Simulation summary

AlAu₅ [Cmmm] was studied in r2SCAN meta-GGA, where its imaginary part of the interband dielectric function at 3 eV equals 8.4 and its imaginary part of the interband dielectric function at 5 eV equals 5.3. Zr₂Hf₂Mg₃ [Cmmm] was studied in r2SCAN meta-GGA, where its imaginary part of the interband dielectric function at 0.5 eV equals 47, its imaginary part of the interband dielectric function at 0.75 eV equals 52, its imaginary part of the interband dielectric function at 1 eV equals 43, its imaginary part of the interband dielectric function at 1.25 eV equals 44, its imaginary part of the interband dielectric function at 1.5 eV equals 45 and its imaginary part of the interband dielectric function at 2 eV equals 30. Within r2SCAN meta-GGA, RhFe₂ [Cmcm] is found to have an imaginary part of the interband dielectric function at 0.5 eV of 38, an imaginary part of the interband dielectric function at 0.75 eV of 28, an imaginary part of the interband dielectric function at 1 eV of 25, an imaginary part of the interband dielectric function at 1.25 eV of 24, an imaginary part of the interband dielectric function at 1.5 eV of 24 and an imaginary part of the interband dielectric function at 2 eV of 23. GaPt₄Sr₂Si₃ [P-4m2] was studied in r2SCAN meta-GGA, where its imaginary part of the interband dielectric function at 0.5 eV equals 86, its imaginary part of the interband dielectric function at 0.75 eV equals 46, its imaginary part of the interband dielectric function at 1 eV equals 42, its imaginary part of the interband dielectric function at 1.25 eV equals 27, its imaginary part of the interband dielectric function at 1.5 eV equals 21 and its imaginary part of the interband dielectric function at 2 eV equals 14. Within r2SCAN meta-GGA, Pt₄Ir [I4/m] is found to have an imaginary part of the interband dielectric function at 3 eV of 12 and an imaginary part of the interband dielectric function at 5 eV of 4.4. Ir₂RhNiLa₆ [R3] was studied in r2SCAN meta-GGA, where its imaginary part of the interband dielectric function at 3 eV equals 16 and its imaginary part of the interband dielectric function at 5 eV equals 7.0. VHfCAs [P6₃mc] was studied in r2SCAN meta-GGA, where its imaginary part of the interband dielectric function at 3 eV equals 13 and its imaginary part of the interband dielectric function at 5 eV equals 13. Y2Pt3InSi4 [P-4m2] was studied in r2SCAN meta-GGA, where its imaginary part of the interband dielectric function at 0.5 eV equals 51, its imaginary part of the interband dielectric function at 0.75 eV equals 25, its imaginary part of the interband dielectric function at 1 eV equals 20, its imaginary part of the interband dielectric function at 1.25 eV equals 15, its imaginary part of the interband dielectric function at 1.5 eV equals 14 and its imaginary part of the interband dielectric function at 2 eV equals 15. SnPd₆Sb [P4/mmm] was studied in r2SCAN meta-GGA, where its imaginary part of the interband dielectric function at 3 eV equals 11 and its imaginary part of the interband dielectric function at 5 eV equals 6.5. AgZrSc₂O [P4/mmm] was studied in r2SCAN meta-GGA, where its imaginary part of the interband dielectric function at 0.5 eV equals 16, its imaginary part of the interband dielectric function at 0.75 eV equals 24, its imaginary part of the interband dielectric function at 1 eV equals 30, its imaginary part of the interband dielectric function at 1.25 eV equals 24, its imaginary part of the interband dielectric function at 1.5 eV equals 21 and its imaginary part of the interband dielectric function at 2 eV equals 17. Within r2SCAN meta-GGA, GaY₄Se₃ [Cmmm] is found to have an imaginary part of the interband dielectric function at 0.5 eV of 12, an imaginary part of the interband dielectric function at 0.75 eV of 14, an imaginary part of the interband dielectric function at 1 eV of 15, an imaginary part of the interband dielectric function at 1.25 eV of 14, an imaginary part of the interband dielectric function at 1.5 eV of 11 and an imaginary part of the interband dielectric function at 2 eV of 7.9. Ag6Zn5 [C2/m] was studied in r2SCAN meta-GGA, where its imaginary part of the interband dielectric function at 0.5 eV equals 74, its imaginary part of the interband dielectric function at 0.75 eV equals 49, its imaginary part of the interband dielectric function at 1 eV equals 36, its imaginary part of the interband dielectric function at 1.25 eV equals 33, its imaginary part of the interband dielectric function at 1.5 eV equals 25 and its imaginary part of the interband dielectric function at 2 eV equals 16. Ir₃Mo₂B₅ [Imm2] was studied in r2SCAN meta-GGA, where its imaginary part of the interband dielectric function at 0.5 eV equals 68, its imaginary part of the interband dielectric function at 0.75 eV equals 43, its imaginary part of the interband dielectric function at 1 eV equals 35, its imaginary part of the interband dielectric function at 1.25 eV equals 36, its imaginary part of the interband dielectric function at 1.5 eV equals 31 and its imaginary part of the interband dielectric function at 2 eV equals 23. Within r2SCAN meta-GGA, Sc2AlGe [P21/m] is found to have an imaginary part of the interband dielectric function at 3 eV of 12 and an imaginary part of the interband dielectric function at 5 eV of 12. In₉Cu₂Ca₃ [Immm] was studied in r2SCAN meta-GGA, where its imaginary part of the interband dielectric function at 3 eV equals 14 and its imaginary part of the interband dielectric function at 5 eV equals 4.6. Cu₅Y [F-43m] was studied in r2SCAN meta-GGA, where its imaginary part of the interband dielectric function at 0.5 eV equals 154, its imaginary part of the interband dielectric function at 0.75 eV equals 55, its imaginary part of the interband dielectric function at 1 eV equals 19, its imaginary part of the interband dielectric function at 1.25 eV equals 11, its imaginary part of the interband dielectric function at 1.5 eV equals 11 and its imaginary part of the interband dielectric function at 2 eV equals 21.